| compound | symmetry | functional | calculated smallest direct gap [eV] |
|---|---|---|---|
| ordered Cd$_{0.8}$Zn$_{0.2}$Se$_{0.4}$Te$_{0.6}$ | R3m | optPBE-vdW | 0.216 |